Relaxed structures from a DFT study of an adlayer of atomic H on Ir(100)

They can include metastable forms and reference structures, such as a clean host or a free molecule. Learned potentials proposed many of the starting structures, and made any amorphous part.

A slab (HIr80), relaxed in rev-vdW-DF2 with the first 48 atoms held:
81
Lattice="10.9144 0 0 0 10.9144 0 0 0 22.5" pbc="T T F"
Ir 0 0 6
Ir 2.729 0 6
Ir 5.457 0 6
Ir 8.186 0 6
Ir 0 2.729 6
Ir 2.729 2.729 6
Ir 5.457 2.729 6
Ir 8.186 2.729 6
Ir 0 5.457 6
Ir 2.729 5.457 6
Ir 5.457 5.457 6
Ir 8.186 5.457 6
Ir 0 8.186 6
Ir 2.729 8.186 6
Ir 5.457 8.186 6
Ir 8.186 8.186 6
Ir 1.364 1.364 7.929
Ir 4.093 1.364 7.929
Ir 6.822 1.364 7.929
Ir 9.55 1.364 7.929
Ir 1.364 4.093 7.929
Ir 4.093 4.093 7.929
Ir 6.822 4.093 7.929
Ir 9.55 4.093 7.929
Ir 1.364 6.822 7.929
Ir 4.093 6.822 7.929
Ir 6.822 6.822 7.929
Ir 9.55 6.822 7.929
Ir 1.364 9.55 7.929
Ir 4.093 9.55 7.929
Ir 6.822 9.55 7.929
Ir 9.55 9.55 7.929
Ir 0 0 9.859
Ir 2.729 0 9.859
Ir 5.457 0 9.859
Ir 8.186 0 9.859
Ir 0 2.729 9.859
Ir 2.729 2.729 9.859
Ir 5.457 2.729 9.859
Ir 8.186 2.729 9.859
Ir 0 5.457 9.859
Ir 2.729 5.457 9.859
Ir 5.457 5.457 9.859
Ir 8.186 5.457 9.859
Ir 0 8.186 9.859
Ir 2.729 8.186 9.859
Ir 5.457 8.186 9.859
Ir 8.186 8.186 9.859
Ir 1.364 1.365 11.821
Ir 4.095 1.365 11.826
Ir 6.822 1.361 11.822
Ir 9.548 1.365 11.826
Ir 1.364 4.092 11.821
Ir 4.095 4.092 11.826
Ir 6.822 4.096 11.822
Ir 9.548 4.092 11.826
Ir 1.364 6.821 11.82
Ir 4.091 6.819 11.817
Ir 6.822 6.823 11.814
Ir 9.552 6.819 11.817
Ir 6.822 9.549 11.814
Ir 1.364 9.55 11.82
Ir 4.091 9.552 11.817
Ir 9.552 9.552 11.817
Ir 0.005 2.729 13.643
Ir 2.723 2.729 13.643
Ir 0.001 5.458 13.641
Ir 2.728 5.458 13.641
Ir 5.455 5.474 13.64
Ir 8.188 5.474 13.64
Ir 2.73 8.186 13.639
Ir 5.457 8.186 13.637
Ir 8.186 8.186 13.637
Ir 10.913 8.186 13.639
Ir 0.001 10.913 13.641
Ir 2.728 10.913 13.641
Ir 5.455 10.898 13.64
Ir 8.188 10.898 13.64
Ir 5.453 2.729 13.664
Ir 8.19 2.729 13.664
H 6.821 2.729 14.84

A slab (HIr80), relaxed in rev-vdW-DF2 with the first 48 atoms held:
81
Lattice="10.9144 0 0 0 10.9144 0 0 0 22.5" pbc="T T F"
Ir 0 0 6
Ir 2.729 0 6
Ir 5.457 0 6
Ir 8.186 0 6
Ir 0 2.729 6
Ir 2.729 2.729 6
Ir 5.457 2.729 6
Ir 8.186 2.729 6
Ir 0 5.457 6
Ir 2.729 5.457 6
Ir 5.457 5.457 6
Ir 8.186 5.457 6
Ir 0 8.186 6
Ir 2.729 8.186 6
Ir 5.457 8.186 6
Ir 8.186 8.186 6
Ir 1.364 1.364 7.929
Ir 4.093 1.364 7.929
Ir 6.822 1.364 7.929
Ir 9.55 1.364 7.929
Ir 1.364 4.093 7.929
Ir 4.093 4.093 7.929
Ir 6.822 4.093 7.929
Ir 9.55 4.093 7.929
Ir 1.364 6.822 7.929
Ir 4.093 6.822 7.929
Ir 6.822 6.822 7.929
Ir 9.55 6.822 7.929
Ir 1.364 9.55 7.929
Ir 4.093 9.55 7.929
Ir 6.822 9.55 7.929
Ir 9.55 9.55 7.929
Ir 0 0 9.859
Ir 2.729 0 9.859
Ir 5.457 0 9.859
Ir 8.186 0 9.859
Ir 0 2.729 9.859
Ir 2.729 2.729 9.859
Ir 5.457 2.729 9.859
Ir 8.186 2.729 9.859
Ir 0 5.457 9.859
Ir 2.729 5.457 9.859
Ir 5.457 5.457 9.859
Ir 8.186 5.457 9.859
Ir 0 8.186 9.859
Ir 2.729 8.186 9.859
Ir 5.457 8.186 9.859
Ir 8.186 8.186 9.859
Ir 1.364 1.364 11.817
Ir 4.093 1.367 11.82
Ir 6.821 1.367 11.82
Ir 9.551 1.364 11.817
Ir 1.367 4.094 11.821
Ir 4.093 4.093 11.829
Ir 6.821 4.093 11.829
Ir 9.547 4.094 11.82
Ir 1.367 6.821 11.82
Ir 4.092 6.822 11.829
Ir 6.822 6.822 11.829
Ir 9.548 6.821 11.82
Ir 4.093 9.548 11.82
Ir 6.821 9.547 11.821
Ir 1.364 9.551 11.817
Ir 9.551 9.551 11.817
Ir 0 0 13.639
Ir 2.728 0 13.64
Ir 5.457 0.001 13.639
Ir 8.187 0 13.64
Ir 0 2.728 13.64
Ir 2.723 2.723 13.641
Ir 5.457 2.719 13.643
Ir 8.191 2.723 13.641
Ir 0 5.457 13.639
Ir 2.719 5.457 13.643
Ir 8.196 5.457 13.643
Ir 0 8.187 13.64
Ir 2.723 8.191 13.642
Ir 5.457 8.196 13.642
Ir 8.192 8.191 13.642
Ir 5.457 5.458 13.677
H 5.451 5.477 15.281

A slab (HIr80), relaxed in rev-vdW-DF2 with the first 48 atoms held:
81
Lattice="10.9144 0 0 0 10.9144 0 0 0 22.5" pbc="T T F"
Ir 0 0 6
Ir 2.729 0 6
Ir 5.457 0 6
Ir 8.186 0 6
Ir 0 2.729 6
Ir 2.729 2.729 6
Ir 5.457 2.729 6
Ir 8.186 2.729 6
Ir 0 5.457 6
Ir 2.729 5.457 6
Ir 5.457 5.457 6
Ir 8.186 5.457 6
Ir 0 8.186 6
Ir 2.729 8.186 6
Ir 5.457 8.186 6
Ir 8.186 8.186 6
Ir 1.364 1.364 7.929
Ir 4.093 1.364 7.929
Ir 6.822 1.364 7.929
Ir 9.55 1.364 7.929
Ir 1.364 4.093 7.929
Ir 4.093 4.093 7.929
Ir 6.822 4.093 7.929
Ir 9.55 4.093 7.929
Ir 1.364 6.822 7.929
Ir 4.093 6.822 7.929
Ir 6.822 6.822 7.929
Ir 9.55 6.822 7.929
Ir 1.364 9.55 7.929
Ir 4.093 9.55 7.929
Ir 6.822 9.55 7.929
Ir 9.55 9.55 7.929
Ir 0 0 9.859
Ir 2.729 0 9.859
Ir 5.457 0 9.859
Ir 8.186 0 9.859
Ir 0 2.729 9.859
Ir 2.729 2.729 9.859
Ir 5.457 2.729 9.859
Ir 8.186 2.729 9.859
Ir 0 5.457 9.859
Ir 2.729 5.457 9.859
Ir 5.457 5.457 9.859
Ir 8.186 5.457 9.859
Ir 0 8.186 9.859
Ir 2.729 8.186 9.859
Ir 5.457 8.186 9.859
Ir 8.186 8.186 9.859
Ir 1.364 1.362 11.82
Ir 4.094 1.365 11.817
Ir 6.821 1.365 11.817
Ir 9.551 1.362 11.821
Ir 1.364 4.096 11.82
Ir 4.094 4.092 11.817
Ir 6.821 4.092 11.817
Ir 9.551 4.096 11.821
Ir 1.365 6.821 11.829
Ir 4.09 6.822 11.821
Ir 6.825 6.822 11.82
Ir 9.55 6.821 11.829
Ir 4.09 9.55 11.821
Ir 6.825 9.55 11.82
Ir 1.365 9.551 11.829
Ir 9.55 9.551 11.829
Ir 0 0.01 13.643
Ir 2.734 0.005 13.641
Ir 5.457 0.001 13.64
Ir 8.181 0.005 13.641
Ir 0 2.729 13.639
Ir 2.73 2.729 13.64
Ir 5.457 2.729 13.639
Ir 8.185 2.729 13.64
Ir 0 5.448 13.643
Ir 2.734 5.452 13.641
Ir 5.457 5.457 13.64
Ir 8.181 5.452 13.641
Ir 2.739 8.186 13.643
Ir 5.458 8.186 13.639
Ir 8.177 8.186 13.643
Ir 0.001 8.186 13.677
H 0.003 8.187 15.281

A slab (H3Ir80), relaxed in rev-vdW-DF2 with the first 48 atoms held:
83
Lattice="10.9144 0 0 0 10.9144 0 0 0 22.5" pbc="T T F"
Ir 0 0 6
Ir 2.729 0 6
Ir 5.457 0 6
Ir 8.186 0 6
Ir 0 2.729 6
Ir 2.729 2.729 6
Ir 5.457 2.729 6
Ir 8.186 2.729 6
Ir 0 5.457 6
Ir 2.729 5.457 6
Ir 5.457 5.457 6
Ir 8.186 5.457 6
Ir 0 8.186 6
Ir 2.729 8.186 6
Ir 5.457 8.186 6
Ir 8.186 8.186 6
Ir 1.364 1.364 7.929
Ir 4.093 1.364 7.929
Ir 6.822 1.364 7.929
Ir 9.55 1.364 7.929
Ir 1.364 4.093 7.929
Ir 4.093 4.093 7.929
Ir 6.822 4.093 7.929
Ir 9.55 4.093 7.929
Ir 1.364 6.822 7.929
Ir 4.093 6.822 7.929
Ir 6.822 6.822 7.929
Ir 9.55 6.822 7.929
Ir 1.364 9.55 7.929
Ir 4.093 9.55 7.929
Ir 6.822 9.55 7.929
Ir 9.55 9.55 7.929
Ir 0 0 9.859
Ir 2.729 0 9.859
Ir 5.457 0 9.859
Ir 8.186 0 9.859
Ir 0 2.729 9.859
Ir 2.729 2.729 9.859
Ir 5.457 2.729 9.859
Ir 8.186 2.729 9.859
Ir 0 5.457 9.859
Ir 2.729 5.457 9.859
Ir 5.457 5.457 9.859
Ir 8.186 5.457 9.859
Ir 0 8.186 9.859
Ir 2.729 8.186 9.859
Ir 5.457 8.186 9.859
Ir 8.186 8.186 9.859
Ir 1.365 1.364 11.819
Ir 4.093 1.364 11.828
Ir 6.82 1.364 11.819
Ir 9.55 1.364 11.825
Ir 1.363 4.095 11.828
Ir 4.093 4.093 11.83
Ir 6.823 4.095 11.828
Ir 9.55 4.09 11.83
Ir 1.362 6.823 11.819
Ir 4.093 6.818 11.815
Ir 6.824 6.823 11.819
Ir 9.55 6.822 11.816
Ir 1.366 9.547 11.81
Ir 6.82 9.547 11.81
Ir 4.093 9.552 11.814
Ir 9.55 9.555 11.808
Ir 2.735 5.474 13.643
Ir 5.45 5.474 13.643
Ir 0.001 8.203 13.635
Ir 2.731 8.187 13.637
Ir 5.455 8.187 13.637
Ir 8.184 8.203 13.635
Ir 2.729 10.897 13.638
Ir 5.457 10.897 13.638
Ir 8.187 10.897 13.637
Ir 10.913 10.897 13.637
Ir 0 2.714 13.667
Ir 2.733 2.727 13.667
Ir 5.453 2.727 13.668
Ir 8.186 2.714 13.667
Ir 0.004 5.474 13.664
Ir 8.182 5.474 13.664
H 1.367 2.715 14.842
H 6.819 2.715 14.842
H 9.55 5.488 14.839

A slab (H3Ir80), relaxed in rev-vdW-DF2 with the first 48 atoms held:
83
Lattice="10.9144 0 0 0 10.9144 0 0 0 22.5" pbc="T T F"
Ir 0 0 6
Ir 2.729 0 6
Ir 5.457 0 6
Ir 8.186 0 6
Ir 0 2.729 6
Ir 2.729 2.729 6
Ir 5.457 2.729 6
Ir 8.186 2.729 6
Ir 0 5.457 6
Ir 2.729 5.457 6
Ir 5.457 5.457 6
Ir 8.186 5.457 6
Ir 0 8.186 6
Ir 2.729 8.186 6
Ir 5.457 8.186 6
Ir 8.186 8.186 6
Ir 1.364 1.364 7.929
Ir 4.093 1.364 7.929
Ir 6.822 1.364 7.929
Ir 9.55 1.364 7.929
Ir 1.364 4.093 7.929
Ir 4.093 4.093 7.929
Ir 6.822 4.093 7.929
Ir 9.55 4.093 7.929
Ir 1.364 6.822 7.929
Ir 4.093 6.822 7.929
Ir 6.822 6.822 7.929
Ir 9.55 6.822 7.929
Ir 1.364 9.55 7.929
Ir 4.093 9.55 7.929
Ir 6.822 9.55 7.929
Ir 9.55 9.55 7.929
Ir 0 0 9.859
Ir 2.729 0 9.859
Ir 5.457 0 9.859
Ir 8.186 0 9.859
Ir 0 2.729 9.859
Ir 2.729 2.729 9.859
Ir 5.457 2.729 9.859
Ir 8.186 2.729 9.859
Ir 0 5.457 9.859
Ir 2.729 5.457 9.859
Ir 5.457 5.457 9.859
Ir 8.186 5.457 9.859
Ir 0 8.186 9.859
Ir 2.729 8.186 9.859
Ir 5.457 8.186 9.859
Ir 8.186 8.186 9.859
Ir 1.363 1.365 11.811
Ir 4.095 1.369 11.812
Ir 6.822 1.361 11.819
Ir 9.55 1.365 11.82
Ir 1.364 4.091 11.822
Ir 4.093 4.093 11.83
Ir 6.822 4.091 11.822
Ir 9.55 4.093 11.83
Ir 1.362 6.822 11.819
Ir 4.095 6.82 11.827
Ir 6.822 6.825 11.828
Ir 9.549 6.823 11.837
Ir 4.092 9.547 11.809
Ir 9.553 9.547 11.816
Ir 1.365 9.551 11.807
Ir 6.819 9.552 11.816
Ir 0.015 0.002 13.637
Ir 2.729 0 13.633
Ir 5.44 0.002 13.636
Ir 0 2.713 13.642
Ir 2.73 2.71 13.64
Ir 5.455 2.713 13.642
Ir 8.187 2.717 13.643
Ir 0.015 8.201 13.641
Ir 2.73 8.203 13.638
Ir 5.44 8.201 13.641
Ir 8.187 0.007 13.66
Ir 2.732 5.458 13.666
Ir 5.454 5.456 13.668
Ir 8.188 5.452 13.669
Ir 10.913 5.456 13.669
Ir 8.187 8.198 13.663
H 1.366 5.457 14.843
H 6.82 5.452 14.844
H 8.183 9.559 14.844

A slab (H3Ir80), relaxed in rev-vdW-DF2 with the first 48 atoms held:
83
Lattice="10.9144 0 0 0 10.9144 0 0 0 22.5" pbc="T T F"
Ir 0 0 6
Ir 2.729 0 6
Ir 5.457 0 6
Ir 8.186 0 6
Ir 0 2.729 6
Ir 2.729 2.729 6
Ir 5.457 2.729 6
Ir 8.186 2.729 6
Ir 0 5.457 6
Ir 2.729 5.457 6
Ir 5.457 5.457 6
Ir 8.186 5.457 6
Ir 0 8.186 6
Ir 2.729 8.186 6
Ir 5.457 8.186 6
Ir 8.186 8.186 6
Ir 1.364 1.364 7.929
Ir 4.093 1.364 7.929
Ir 6.822 1.364 7.929
Ir 9.55 1.364 7.929
Ir 1.364 4.093 7.929
Ir 4.093 4.093 7.929
Ir 6.822 4.093 7.929
Ir 9.55 4.093 7.929
Ir 1.364 6.822 7.929
Ir 4.093 6.822 7.929
Ir 6.822 6.822 7.929
Ir 9.55 6.822 7.929
Ir 1.364 9.55 7.929
Ir 4.093 9.55 7.929
Ir 6.822 9.55 7.929
Ir 9.55 9.55 7.929
Ir 0 0 9.859
Ir 2.729 0 9.859
Ir 5.457 0 9.859
Ir 8.186 0 9.859
Ir 0 2.729 9.859
Ir 2.729 2.729 9.859
Ir 5.457 2.729 9.859
Ir 8.186 2.729 9.859
Ir 0 5.457 9.859
Ir 2.729 5.457 9.859
Ir 5.457 5.457 9.859
Ir 8.186 5.457 9.859
Ir 0 8.186 9.859
Ir 2.729 8.186 9.859
Ir 5.457 8.186 9.859
Ir 8.186 8.186 9.859
Ir 1.365 1.366 11.81
Ir 4.091 1.363 11.826
Ir 6.824 1.363 11.827
Ir 9.549 1.366 11.811
Ir 1.365 4.093 11.813
Ir 4.096 4.089 11.823
Ir 6.821 4.093 11.832
Ir 9.548 4.097 11.822
Ir 1.368 6.82 11.81
Ir 4.093 6.824 11.82
Ir 6.818 6.823 11.827
Ir 9.551 6.82 11.818
Ir 9.548 9.546 11.817
Ir 1.363 9.55 11.808
Ir 4.093 9.553 11.824
Ir 6.823 9.55 11.832
Ir 0.001 0.001 13.635
Ir 2.697 -0.001 13.638
Ir 8.217 0.006 13.642
Ir 0.001 2.726 13.636
Ir 2.711 2.733 13.64
Ir 8.203 2.725 13.643
Ir 0.017 5.455 13.637
Ir 2.727 5.457 13.639
Ir 5.441 5.456 13.645
Ir 0.017 8.189 13.636
Ir 2.711 8.183 13.638
Ir 5.457 0.002 13.693
Ir 5.457 2.738 13.666
Ir 8.188 5.452 13.665
Ir 5.441 8.177 13.666
Ir 8.201 8.188 13.664
H 8.203 6.82 14.841
H 5.453 1.358 14.858
H 5.444 9.558 14.855

A slab (H3Ir80), relaxed in rev-vdW-DF2 with the first 48 atoms held:
83
Lattice="10.9144 0 0 0 10.9144 0 0 0 22.5" pbc="T T F"
Ir 0 0 6
Ir 2.729 0 6
Ir 5.457 0 6
Ir 8.186 0 6
Ir 0 2.729 6
Ir 2.729 2.729 6
Ir 5.457 2.729 6
Ir 8.186 2.729 6
Ir 0 5.457 6
Ir 2.729 5.457 6
Ir 5.457 5.457 6
Ir 8.186 5.457 6
Ir 0 8.186 6
Ir 2.729 8.186 6
Ir 5.457 8.186 6
Ir 8.186 8.186 6
Ir 1.364 1.364 7.929
Ir 4.093 1.364 7.929
Ir 6.822 1.364 7.929
Ir 9.55 1.364 7.929
Ir 1.364 4.093 7.929
Ir 4.093 4.093 7.929
Ir 6.822 4.093 7.929
Ir 9.55 4.093 7.929
Ir 1.364 6.822 7.929
Ir 4.093 6.822 7.929
Ir 6.822 6.822 7.929
Ir 9.55 6.822 7.929
Ir 1.364 9.55 7.929
Ir 4.093 9.55 7.929
Ir 6.822 9.55 7.929
Ir 9.55 9.55 7.929
Ir 0 0 9.859
Ir 2.729 0 9.859
Ir 5.457 0 9.859
Ir 8.186 0 9.859
Ir 0 2.729 9.859
Ir 2.729 2.729 9.859
Ir 5.457 2.729 9.859
Ir 8.186 2.729 9.859
Ir 0 5.457 9.859
Ir 2.729 5.457 9.859
Ir 5.457 5.457 9.859
Ir 8.186 5.457 9.859
Ir 0 8.186 9.859
Ir 2.729 8.186 9.859
Ir 5.457 8.186 9.859
Ir 8.186 8.186 9.859
Ir 1.364 1.365 11.816
Ir 4.095 1.366 11.827
Ir 6.822 1.366 11.822
Ir 9.548 1.366 11.827
Ir 1.364 4.092 11.815
Ir 4.091 4.091 11.82
Ir 6.822 4.095 11.813
Ir 9.552 4.091 11.82
Ir 1.364 6.823 11.815
Ir 4.091 6.824 11.82
Ir 6.822 6.82 11.813
Ir 9.552 6.824 11.82
Ir 1.364 9.55 11.816
Ir 4.095 9.548 11.827
Ir 6.822 9.548 11.822
Ir 9.548 9.548 11.827
Ir 2.733 2.729 13.639
Ir 5.458 2.745 13.641
Ir 8.185 2.746 13.641
Ir 10.911 2.729 13.639
Ir 5.462 5.457 13.638
Ir 8.181 5.457 13.638
Ir 2.733 8.186 13.639
Ir 5.458 8.169 13.641
Ir 8.185 8.169 13.641
Ir 10.911 8.186 13.639
Ir 2.731 0 13.664
Ir 5.454 0 13.665
Ir 8.189 0 13.665
Ir 10.912 0 13.664
Ir 2.734 5.457 13.66
Ir 10.909 5.457 13.66
H 1.364 0 14.838
H 6.821 0 14.842
H 1.364 5.458 14.837

A slab (H6Ir80), relaxed in rev-vdW-DF2 with the first 48 atoms held:
86
Lattice="10.9144 0 0 0 10.9144 0 0 0 22.5" pbc="T T F"
Ir 0 0 6
Ir 2.729 0 6
Ir 5.457 0 6
Ir 8.186 0 6
Ir 0 2.729 6
Ir 2.729 2.729 6
Ir 5.457 2.729 6
Ir 8.186 2.729 6
Ir 0 5.457 6
Ir 2.729 5.457 6
Ir 5.457 5.457 6
Ir 8.186 5.457 6
Ir 0 8.186 6
Ir 2.729 8.186 6
Ir 5.457 8.186 6
Ir 8.186 8.186 6
Ir 1.364 1.364 7.929
Ir 4.093 1.364 7.929
Ir 6.822 1.364 7.929
Ir 9.55 1.364 7.929
Ir 1.364 4.093 7.929
Ir 4.093 4.093 7.929
Ir 6.822 4.093 7.929
Ir 9.55 4.093 7.929
Ir 1.364 6.822 7.929
Ir 4.093 6.822 7.929
Ir 6.822 6.822 7.929
Ir 9.55 6.822 7.929
Ir 1.364 9.55 7.929
Ir 4.093 9.55 7.929
Ir 6.822 9.55 7.929
Ir 9.55 9.55 7.929
Ir 0 0 9.859
Ir 2.729 0 9.859
Ir 5.457 0 9.859
Ir 8.186 0 9.859
Ir 0 2.729 9.859
Ir 2.729 2.729 9.859
Ir 5.457 2.729 9.859
Ir 8.186 2.729 9.859
Ir 0 5.457 9.859
Ir 2.729 5.457 9.859
Ir 5.457 5.457 9.859
Ir 8.186 5.457 9.859
Ir 0 8.186 9.859
Ir 2.729 8.186 9.859
Ir 5.457 8.186 9.859
Ir 8.186 8.186 9.859
Ir 1.364 1.365 11.824
Ir 4.093 1.363 11.823
Ir 6.822 1.365 11.824
Ir 9.55 1.363 11.823
Ir 1.364 4.092 11.824
Ir 4.093 4.094 11.823
Ir 6.822 4.092 11.824
Ir 9.55 4.094 11.823
Ir 1.364 6.826 11.817
Ir 4.093 6.82 11.809
Ir 6.822 6.826 11.817
Ir 9.55 6.82 11.809
Ir 1.364 9.546 11.817
Ir 6.822 9.546 11.817
Ir 4.093 9.552 11.809
Ir 9.55 9.552 11.809
Ir 0.002 8.186 13.634
Ir 2.726 8.186 13.634
Ir 5.46 8.186 13.634
Ir 8.184 8.186 13.634
Ir 2.731 2.729 13.665
Ir 5.455 2.729 13.665
Ir 8.188 2.729 13.665
Ir 10.912 2.729 13.665
Ir 0.002 5.473 13.662
Ir 2.727 5.473 13.662
Ir 5.459 5.473 13.662
Ir 8.184 5.473 13.662
Ir 0.002 10.899 13.662
Ir 2.727 10.899 13.662
Ir 5.459 10.899 13.662
Ir 8.184 10.899 13.662
H 1.364 2.728 14.837
H 6.822 2.729 14.837
H 4.094 5.485 14.836
H 9.549 5.485 14.836
H 4.093 10.887 14.836
H 9.55 10.887 14.836

A slab (H6Ir80), relaxed in rev-vdW-DF2 with the first 48 atoms held:
86
Lattice="10.9144 0 0 0 10.9144 0 0 0 22.5" pbc="T T F"
Ir 0 0 6
Ir 2.729 0 6
Ir 5.457 0 6
Ir 8.186 0 6
Ir 0 2.729 6
Ir 2.729 2.729 6
Ir 5.457 2.729 6
Ir 8.186 2.729 6
Ir 0 5.457 6
Ir 2.729 5.457 6
Ir 5.457 5.457 6
Ir 8.186 5.457 6
Ir 0 8.186 6
Ir 2.729 8.186 6
Ir 5.457 8.186 6
Ir 8.186 8.186 6
Ir 1.364 1.364 7.929
Ir 4.093 1.364 7.929
Ir 6.822 1.364 7.929
Ir 9.55 1.364 7.929
Ir 1.364 4.093 7.929
Ir 4.093 4.093 7.929
Ir 6.822 4.093 7.929
Ir 9.55 4.093 7.929
Ir 1.364 6.822 7.929
Ir 4.093 6.822 7.929
Ir 6.822 6.822 7.929
Ir 9.55 6.822 7.929
Ir 1.364 9.55 7.929
Ir 4.093 9.55 7.929
Ir 6.822 9.55 7.929
Ir 9.55 9.55 7.929
Ir 0 0 9.859
Ir 2.729 0 9.859
Ir 5.457 0 9.859
Ir 8.186 0 9.859
Ir 0 2.729 9.859
Ir 2.729 2.729 9.859
Ir 5.457 2.729 9.859
Ir 8.186 2.729 9.859
Ir 0 5.457 9.859
Ir 2.729 5.457 9.859
Ir 5.457 5.457 9.859
Ir 8.186 5.457 9.859
Ir 0 8.186 9.859
Ir 2.729 8.186 9.859
Ir 5.457 8.186 9.859
Ir 8.186 8.186 9.859
Ir 1.368 1.366 11.815
Ir 4.09 1.364 11.822
Ir 6.818 1.361 11.837
Ir 9.552 1.365 11.827
Ir 1.364 4.094 11.819
Ir 4.094 4.094 11.82
Ir 6.819 4.092 11.835
Ir 9.552 4.091 11.833
Ir 1.363 6.817 11.799
Ir 4.094 6.821 11.806
Ir 6.823 6.824 11.829
Ir 9.549 6.819 11.82
Ir 1.359 9.551 11.793
Ir 4.095 9.551 11.801
Ir 6.825 9.552 11.828
Ir 9.549 9.552 11.823
Ir 0.015 5.472 13.64
Ir 2.728 5.487 13.634
Ir 5.442 5.467 13.643
Ir 0.032 8.185 13.632
Ir 2.713 8.184 13.625
Ir 0.029 10.898 13.637
Ir 2.713 10.884 13.631
Ir 8.199 0.006 13.696
Ir 0.005 2.73 13.663
Ir 2.729 2.731 13.691
Ir 5.452 2.736 13.666
Ir 8.187 2.738 13.672
Ir 8.187 5.447 13.671
Ir 5.427 8.177 13.658
Ir 8.199 8.181 13.691
Ir 5.43 10.905 13.662
H 5.392 9.543 14.837
H 8.197 1.363 14.86
H 1.376 2.725 14.86
H 4.079 2.729 14.862
H 8.198 6.827 14.857
H 8.215 9.545 14.867

A slab (H6Ir80), relaxed in rev-vdW-DF2 with the first 48 atoms held:
86
Lattice="10.9144 0 0 0 10.9144 0 0 0 22.5" pbc="T T F"
Ir 0 0 6
Ir 2.729 0 6
Ir 5.457 0 6
Ir 8.186 0 6
Ir 0 2.729 6
Ir 2.729 2.729 6
Ir 5.457 2.729 6
Ir 8.186 2.729 6
Ir 0 5.457 6
Ir 2.729 5.457 6
Ir 5.457 5.457 6
Ir 8.186 5.457 6
Ir 0 8.186 6
Ir 2.729 8.186 6
Ir 5.457 8.186 6
Ir 8.186 8.186 6
Ir 1.364 1.364 7.929
Ir 4.093 1.364 7.929
Ir 6.822 1.364 7.929
Ir 9.55 1.364 7.929
Ir 1.364 4.093 7.929
Ir 4.093 4.093 7.929
Ir 6.822 4.093 7.929
Ir 9.55 4.093 7.929
Ir 1.364 6.822 7.929
Ir 4.093 6.822 7.929
Ir 6.822 6.822 7.929
Ir 9.55 6.822 7.929
Ir 1.364 9.55 7.929
Ir 4.093 9.55 7.929
Ir 6.822 9.55 7.929
Ir 9.55 9.55 7.929
Ir 0 0 9.859
Ir 2.729 0 9.859
Ir 5.457 0 9.859
Ir 8.186 0 9.859
Ir 0 2.729 9.859
Ir 2.729 2.729 9.859
Ir 5.457 2.729 9.859
Ir 8.186 2.729 9.859
Ir 0 5.457 9.859
Ir 2.729 5.457 9.859
Ir 5.457 5.457 9.859
Ir 8.186 5.457 9.859
Ir 0 8.186 9.859
Ir 2.729 8.186 9.859
Ir 5.457 8.186 9.859
Ir 8.186 8.186 9.859
Ir 1.365 1.362 11.827
Ir 4.091 1.365 11.818
Ir 6.822 1.362 11.827
Ir 9.549 1.365 11.818
Ir 1.364 4.092 11.829
Ir 4.093 4.094 11.829
Ir 6.821 4.092 11.829
Ir 9.551 4.094 11.829
Ir 1.366 6.821 11.818
Ir 4.092 6.824 11.827
Ir 6.823 6.821 11.818
Ir 9.55 6.824 11.827
Ir 4.092 9.546 11.804
Ir 9.55 9.546 11.804
Ir 1.365 9.554 11.804
Ir 6.822 9.554 11.804
Ir 2.729 8.198 13.634
Ir 8.186 8.198 13.634
Ir 2.729 10.903 13.635
Ir 8.186 10.902 13.634
Ir 0.002 2.718 13.667
Ir 2.727 2.716 13.669
Ir 5.459 2.718 13.667
Ir 8.184 2.715 13.669
Ir 2.731 5.471 13.669
Ir 5.455 5.468 13.667
Ir 8.188 5.47 13.669
Ir 10.913 5.468 13.667
Ir 0 8.195 13.656
Ir 5.457 8.194 13.656
Ir 0 10.906 13.656
Ir 5.457 10.906 13.657
H 4.094 2.705 14.842
H 9.55 2.702 14.842
H 1.363 5.484 14.842
H 6.822 5.481 14.842
H -0.001 9.548 14.845
H 5.458 9.552 14.844

A slab (H6Ir80), relaxed in rev-vdW-DF2 with the first 48 atoms held:
86
Lattice="10.9144 0 0 0 10.9144 0 0 0 22.5" pbc="T T F"
Ir 0 0 6
Ir 2.729 0 6
Ir 5.457 0 6
Ir 8.186 0 6
Ir 0 2.729 6
Ir 2.729 2.729 6
Ir 5.457 2.729 6
Ir 8.186 2.729 6
Ir 0 5.457 6
Ir 2.729 5.457 6
Ir 5.457 5.457 6
Ir 8.186 5.457 6
Ir 0 8.186 6
Ir 2.729 8.186 6
Ir 5.457 8.186 6
Ir 8.186 8.186 6
Ir 1.364 1.364 7.929
Ir 4.093 1.364 7.929
Ir 6.822 1.364 7.929
Ir 9.55 1.364 7.929
Ir 1.364 4.093 7.929
Ir 4.093 4.093 7.929
Ir 6.822 4.093 7.929
Ir 9.55 4.093 7.929
Ir 1.364 6.822 7.929
Ir 4.093 6.822 7.929
Ir 6.822 6.822 7.929
Ir 9.55 6.822 7.929
Ir 1.364 9.55 7.929
Ir 4.093 9.55 7.929
Ir 6.822 9.55 7.929
Ir 9.55 9.55 7.929
Ir 0 0 9.859
Ir 2.729 0 9.859
Ir 5.457 0 9.859
Ir 8.186 0 9.859
Ir 0 2.729 9.859
Ir 2.729 2.729 9.859
Ir 5.457 2.729 9.859
Ir 8.186 2.729 9.859
Ir 0 5.457 9.859
Ir 2.729 5.457 9.859
Ir 5.457 5.457 9.859
Ir 8.186 5.457 9.859
Ir 0 8.186 9.859
Ir 2.729 8.186 9.859
Ir 5.457 8.186 9.859
Ir 8.186 8.186 9.859
Ir 1.368 1.365 11.81
Ir 4.095 1.366 11.816
Ir 6.819 1.362 11.815
Ir 9.547 1.362 11.811
Ir 1.361 4.089 11.818
Ir 4.099 4.095 11.826
Ir 6.825 4.092 11.823
Ir 9.545 4.092 11.83
Ir 1.361 6.822 11.823
Ir 4.087 6.82 11.826
Ir 6.825 6.826 11.818
Ir 9.555 6.822 11.83
Ir 4.091 9.548 11.816
Ir 6.818 9.549 11.81
Ir 1.367 9.553 11.815
Ir 9.553 9.552 11.811
Ir 10.908 0.014 13.636
Ir 0.005 2.699 13.638
Ir 2.723 2.727 13.638
Ir 5.463 8.187 13.638
Ir 8.18 8.216 13.638
Ir 8.193 10.9 13.636
Ir 2.724 0.014 13.659
Ir 5.451 2.728 13.662
Ir 8.193 2.701 13.661
Ir 0.002 5.444 13.691
Ir 2.738 5.443 13.664
Ir 5.448 5.471 13.664
Ir 8.183 5.471 13.691
Ir 2.735 8.187 13.662
Ir 10.908 8.213 13.661
Ir 5.462 10.901 13.659
H 6.822 2.696 14.833
H 1.364 8.216 14.833
H 4.093 10.913 14.834
H 1.362 5.434 14.85
H 6.823 5.479 14.85
H 9.551 5.457 14.868
